Simulation summary

Calculations on BiSbS3 (C2/m) with PBE+D3(BJ) yield an a-axis lattice constant of 14.22 angstrom, a b of 3.854 angstrom, a lattice parameter c of 8.917 angstrom, a ρ of 5.822 g/cm3, a mean NN distance of 2.573 angstrom and a lattice angle β of the conventional cell of 94.83 °. Calculations on Sr$_{3}$Ca (Pm$\bar{3}$m, No. 221) with PBE yield a volume per atom of 51.4 Å³/atom. With PBE, we obtain for Mg2ZnSi3N6 (Cm) a shortest interatomic distance of 1.649 angstrom. With MACE-MPA-0 (machine-learned potential), we obtain for a neutral Zn vacancy (site 2 of 3) in MgZn5O6 (R3) (24-atom cell, from the pure elements) a formation energy of 4.87 eV. With PBE, we obtain for the (11$\bar{2}$0) surface of In$_{3}$PAs$_{2}$ (P3m1, No. 156) (slab thickness = 4.3 Å) a conduction band minimum below the vacuum level of 3.57 eV. With HSE06@PBE, we obtain for the (100) surface of wurtzite-derived zinc silicon nitride (slab thickness = 13.1 Å) an ionization potential (IP) of 6.57 eV. With PBEsol, we obtain for ordered PbSe0.25S0.25Te0.5 (P4/mmm) a volume per atom of 30.5 Å³/atom. Experimentally, PbSe (rocksalt, Fm-3m) has a smallest direct gap of 0.29 eV (300 K). Calculations on lead selenide (PbSe) (Cmcm, No. 63) with PBE0@PBE yield a computed minimum direct band gap of 1.731 eV. With MACE-MPA-0 (machine-learned potential), we obtain for a Cd atom occupying a Ga lattice site in InCuGa$_{2}$O$_{4}$ (P$\bar{6}$m2, No. 187) (substitution level 1/8) a substitution energy E$_{sub}$ of 2.73 eV. With PBEsol, we obtain for In substituting for Ti in Ba2ZrTiO6 (Pmm2) (1 in 4) a substitution energy E$_{sub}$ of 6.49 eV. Calculations on Cl substituting for O (next to 1 Hf and 1 Ti) in Pb2HfTiO6 (Pmm2) (8.33% Cl) with r2SCAN yield a net spin magnetization integrated over the cell of 1 μB and a maximum local spin moment of 0.701 μB. Measurements on LiI (Fm-3m) find an electron affinity of 1.4 eV. Calculations on the (110) surface of lithium iodide (LiI) (Fm$\bar{3}$m, No. 225) (slab thickness = 4.3 Å) with PBEsol+D3 yield a conduction band minimum below the vacuum level of 1.66 eV.